First-principles data

| Crystal | System | Method | Remark | Result |
|---|---|---|---|---|
| the gas-phase reaction Si(OCH3)3(CH2CH2CH3) + SiF(OH)(OSiH3)2 → Si(OCH3)2(CH2CH2CH3)(OSiF(OSiH3)2) + CH3OH | second reactant: a molecular model of a silanol beside a fluoride; surface modeled: silica | ωB97X-D3(BJ) | - | Si-O distance (new bond in the first product) 1.64 Å; Si-O Mayer bond order (new bond in the first product) 1.12; Hirshfeld charge on the Si at the reaction site in the first product 0.53 e; H-O distance (new bond in the second product) 0.96 Å; H-O Mayer bond order (new bond in the second product) 0.98 |
| hydrogen-passivated (2×1) reconstruction of the silicon (001) surface, outside the reaction site | reaction Si3H8(g) → SiH(SiH3)2* + H* (dissociative adsorption) at the two atoms of one dimer (bare Si and bare Si), in-plane supercell area 2.36 nm² | r2SCAN+rVV10 | - | length of the new Si-Si bond in the product 2.35 Å; length of the new H-Si bond in the product 1.49 Å |
| an isolated pair of neutral Ta and W atoms | lowest electronic state found, the interaction energy over the bare nuclei's repulsion | scalar-relativistic r2SCAN | not checked against measurements; lacks spin-orbit coupling, which matters here | screening function (1.8 Å apart) -2.53e-05; screening function (2 Å apart) -8.91e-05 |
| surface reaction Mo(CO)6(ads) → Mo(CO)5(ads) + CO(ads) on Mo(110) at an initial CO coverage of 4.6 nm⁻² | slab cell with a surface area of 1.75 nm² | harmonic transition-state theory on r2SCAN+rVV10//rev-vdW-DF2 | the same calculation in rev-vdW-DF2 missed its lab check on clean surfaces' barriers; the barrier may be too high, as the path starts above the reactants' lowest state; may be too fast, as any rise to the separated fragments isn't counted | log10 of the forward rate constant in s⁻¹ (200 °C) 8.3; log10 of the forward rate constant in s⁻¹ (300 °C) 9.1; log10 of the forward rate constant in s⁻¹ (400 °C) 9.6; log10 of the reaction probability per collision from the gas (300 °C, if the layer doesn't block it) 0.0 |